Q: What does r²SCAN give for CdLu2O2Br4 (P-3m1)?
A: The calculated density is 6.40 g/cm³, the decomposition energy (negative if stable) is 15 meV atom⁻¹ and the cohesive energy (E_coh) is 4.75 eV atom⁻¹.

Q: What does r²SCAN give for Na2GeS2 (P21/m)?
A: The net magnetization is 0.00 Bohr magnetons per atom.

Task: estimate the GGA-PBEsol result for Zn4YLi (Cmmm).
Answer: V/N 16.3 Å³ per atom

Task: estimate the r²SCAN, of the electrons alone, at long wavelengths result for PtBa4Se3 (R-3m).
Answer: birefringence δ 0.005 and refractive index n 2.384

Q: What does r²SCAN give for TcY2Lu (Pnma)?
A: The enthalpy of formation is -0.07 eV atom⁻¹.

Q: What does r²SCAN give for Cr2ThB6 (Immm)?
A: The r2SCAN resistivity of a square wire of width 8 nm at 300 K is 26.7 micro-ohm cm.

Q: What does the Wannier-Mott model (on r²SCAN's masses and permittivity) give for InKS2 (R-3m)?
A: The exciton radius in the hydrogenic Wannier-Mott model is 6.2 angstrom and the E_b (Wannier-Mott) is 0.231 eV.

Task: estimate the r²SCAN result for LaKF4 (P4/mmm) (temperature: 300).
Answer: r2SCAN BTE 4ph share of heat-carrying phonon scattering at T = 300 K 9 %

Task: estimate the HSE result for TiO(SeO4) (P21/c).
Answer: calculated band-gap energy 4.75 eV

Task: estimate the r²SCAN result for Al3Pt2Si (Pn-3m).
Answer: enthalpy of formation -0.89 eV atom⁻¹

Task: estimate the r²SCAN result for Zn2LiNaSb2 (I-42d).
Answer: enthalpy of formation -0.40 eV atom⁻¹

Q: What does r²SCAN give for IrCaGeH (P4/nmm)?
A: The electrical resistivity due to phonon scattering at 300 K in the direction of highest conductivity, calculated with r²SCAN is 22.57 micro-ohm cm, the ratio of the largest to the smallest principal resistivity calculated with r2SCAN is 2.51, the phonon contribution to the resistivity at 77 K (Ziman formula, r2SCAN meta-GGA) is 4.85 micro-ohm cm, the temperature coefficient of the phonon-limited resistivity at 300 K in r2SCAN is 0.37 % per K, the τ_Drude(300 K) is 18.8 fs and the intraband plasma energy at the r2SCAN level is 3.03 eV.